With DFT-r2SCAN, we obtain for Y₂RuInC in P4/mmm an ε_2^inter(0.5 eV) of 31, an ε_2^inter(0.75 eV) of 22, an ε_2^inter(1 eV) of 19, an ε_2^inter(1.25 eV) of 18, an ε_2^inter(1.5 eV) of 20 and an ε_2^inter(2 eV) of 19.
With DFT-r2SCAN, we obtain for BaPd₃Sn in Imma an ε_2^inter(0.5 eV) of 36, an ε_2^inter(0.75 eV) of 28, an ε_2^inter(1 eV) of 19, an ε_2^inter(1.25 eV) of 17, an ε_2^inter(1.5 eV) of 20 and an ε_2^inter(2 eV) of 15.
With DFT-r2SCAN, we obtain for LaY3Pd4 in Pm an ε_2^inter(3 eV) of 9.9 and an ε_2^inter(5 eV) of 7.1.
With r²SCAN+rVV10, we obtain for SrCaIrZn in R3m an ε_2^inter(3 eV) of 5.5 and an ε_2^inter(5 eV) of 2.3.
With DFT-r2SCAN, we obtain for Sc4Ni2PdAu in R-3m an ε_2^inter(0.5 eV) of 33, an ε_2^inter(0.75 eV) of 12, an ε_2^inter(1 eV) of 9.4, an ε_2^inter(1.25 eV) of 8.1, an ε_2^inter(1.5 eV) of 6.8 and an ε_2^inter(2 eV) of 7.7.
With DFT-r2SCAN, we obtain for PdBi in P6₃/mmc an ε_2^inter(0.5 eV) of 36, an ε_2^inter(0.75 eV) of 49, an ε_2^inter(1 eV) of 49, an ε_2^inter(1.25 eV) of 39, an ε_2^inter(1.5 eV) of 24 and an ε_2^inter(2 eV) of 14.
Calculations on BaNiCuSi in P-6m2 with DFT-r2SCAN yield an ε_2^inter(3 eV) of 5.5 and an ε_2^inter(5 eV) of 4.8.
With DFT-r2SCAN, we obtain for MgNbGe in P4/nmm an ε_2^inter(0.5 eV) of 14, an ε_2^inter(0.75 eV) of 11, an ε_2^inter(1 eV) of 9.1, an ε_2^inter(1.25 eV) of 8.5, an ε_2^inter(1.5 eV) of 9.1 and an ε_2^inter(2 eV) of 17.